According to MACE-MPA-0 (machine-learned potential), neutral antisite W on the Hf sublattice (site 2 of 3) in Hf3Ti2W3C4 [P3m1] (48-atom cell, chemical potentials of the pure elements) has a formation enthalpy of 0.39 eV. According to r2SCAN meta-GGA, Zr13Re2Te12 [I4] (pair arrangement: intermediate) has a near-Fermi-level density of states (DOS, window half-width ≈ 0.4 eV) of 0.528 states/eV per atom and a defect pairing energy (negative when pairing is favourable) of -0.105 eV. According to rMS-RPBEl, W substituting for V in V3S4 [P63/m] (1 in 12) has a near-Fermi-level density of states (DOS, window half-width ≈ 0.4 eV) of 0.448 states/eV per atom. According to r2SCAN meta-GGA, a neutral Cu-on-Hf antisite in Cu2HfSSe2 [P-1] (24-atom cell, from the pure elements) has a formation enthalpy of 4.88 eV. At the r2SCAN+rVV10 level, neutral antisite Co on the Ir sublattice in W6IrCo [Pm-3] (32-atom supercell) shows a near-Fermi-level density of states (DOS, window half-width ≈ 0.4 eV) of 0.847 states/eV per atom, a spin polarization near the Fermi level of -11.77 %, a total magnetization of the cell of 11.75 μB and a maximum atom-resolved spin moment of 1.693 μB. At the r2SCAN meta-GGA level, a neutral Ta vacancy (next to 1 Ti and 7 W) in TiTa6W5 [Immm] (24-atom supercell) shows a near-Fermi-level density of states (DOS, window half-width ≈ 0.4 eV) of 0.908 states/eV per atom. According to GGA-PBEsol, Be2Mg4TeSe2S3 [Cm] has a directionally averaged hole effective mass (harmonic mean) of 0.497 m_e and a mixing energy relative to BeMg2Te2Se and BeMg2SeS2 in the Cm structure of 53.68 meV/atom. According to r2SCAN meta-GGA, the CaZrNi2Sb2(11-20) surface [R3m] (6.5 Å thick film) has an EA of 3.75 eV. At the GGA-PBEsol level, Ta incorporated on the Mo sublattice in wolframite-type NiMoO4 [P2/c] (1 of 4 replaced) shows a computed energy gap between occupied and unoccupied states of 0.000 eV. At the r2SCAN meta-GGA level, neutral antisite Al on the Zn sublattice (next to 2 Al and 10 Zn) in Zn7Al [Fm-3m] (32-atom supercell) shows a near-Fermi-level density of states (DOS, window half-width ≈ 0.4 eV) of 0.301 states/eV per atom. According to vdW-DF2, the Ir7Rh2(11-20) surface [P-31m] (4.7 Å thick film) has a near-Fermi-level density of states (DOS, window half-width ≈ 0.2 eV) of 1.572 states/eV per atom. At the r2SCAN+rVV10 level, Ru substituting for Rh in ScRh2NiB [P4/mmm] (1 in 12) shows a substitutional energy of 0.81 eV.